Task: estimate the r²SCAN result for Ti2Co5ZnB2 (No. 127).
Answer: boron 2p occupation number per atom 2.8 and B 2p-band center vs. EF (occupied states) -4.66 eV

Task: estimate the r²SCAN+U result for Mg3FeCr8O16 (P1).
Answer: iron 3d occupation number per atom 6.2, centroid of the occupied Fe 3d PDOS (E_VBM = 0) -3.52 eV, chromium 3d occupation number per atom 4.1, centroid of the occupied Cr 3d PDOS (E_VBM = 0) -2.94 eV, oxygen 2p occupation number per atom 5.1 and centroid of the occupied O 2p PDOS (E_VBM = 0) -4.41 eV

Q: What does r²SCAN give for Sr3Pd2Cu2Ge4 (No. 71)?
A: The germanium 4p occupation number per atom is 3.4 and the Ge 4p-band center vs. EF (occupied states) is -2.55 eV.

Task: estimate the r²SCAN+rVV10 result for CsMnTe2 (C2/m).
Answer: cesium 5p occupation number per atom 6.0, centroid of the occupied Cs 5p PDOS (E_VBM = 0) -9.25 eV, manganese 3d occupation number per atom 5.5, centroid of the occupied Mn 3d PDOS (E_VBM = 0) -3.30 eV, tellurium 5s occupation number per atom 1.9 and centroid of the occupied Te 5s PDOS (E_VBM = 0) -10.95 eV